First-principles data

Calculations on NiCu (Pm-3m) with PBEsol (remark: doubtful: the cell is unstable against strain in DFT) yield a compression modulus of 194 GPa.